{"formula": "BiCoC₃O₃", "sg": "No. 141", "case": "scheme: MBD-FI, parts: molecules", "xc": "HSE06 without dispersion (on r2SCAN+rVV10's structures)", "lattice energy E_latt at the HSE06 level with no dispersion term [kJ/mol]": -46.6}